First-principles data

| Compound | Space group | Functional | Calculated bandgap energy [eV] |
|---|---|---|---|
| AgScP2S6 | P-31c | HSE06+D3 | 2.95 |